{"compound": "InGaZnO₄ (indium gallium zinc oxide)", "space_group": "P2/m", "system": "P-for-O substitution, Ga and Zn arranged in rows, defect charge 0, total spin 1/2, O position surrounded by 2 Ga and 2 Zn at an average distance of 2.03 Å, approximate point group Cs", "method": "r2SCAN on HSE06 geometries", "remark": "this charge is never the stable one", "N↑ − N↓ summed over all Ga atoms [electrons]": 0.00, "N↑ − N↓ summed over all In atoms [electrons]": 0.00, "N↑ − N↓ summed over all O atoms [electrons]": 0.34, "N↑ − N↓ summed over all P atoms [electrons]": 0.55, "N↑ − N↓ summed over all Zn atoms [electrons]": 0.11}
{"compound": "wurtzite GaN", "space_group": "P63mc", "system": "vacancy of N, charge +2, spin 1/2, about C3v symmetry", "method": "PBEsol on HSE06 geometries", "remark": "this charge is never the stable one", "N↑ − N↓ summed over all Ga atoms [electrons]": 0.63, "N↑ − N↓ summed over all N atoms [electrons]": 0.37}